First-principles data

Calculations on AlBSF4 [F-43m] with SevenNet-0 (machine-learned potential) yield a formation enthalpy of -1.7 eV atom⁻¹. With LDA, we obtain for CdSnO2 [P4/nmm] a formation enthalpy of -1.3 eV atom⁻¹. With PET-OMAD-S (machine-learned potential), we obtain for alpha-Bi₂Pd [C2/m, No. 12] (initial structure: P1̄) (remark: doubtful: it includes the strain energy of another functional's geometry) a formation enthalpy of -0.3 eV atom⁻¹. With PBE, we obtain for orthorhombic InB₅P₆ [Amm2, No. 38] (remark: doubtful: it includes the strain energy of another functional's geometry) a formation enthalpy of 0.3 eV atom⁻¹.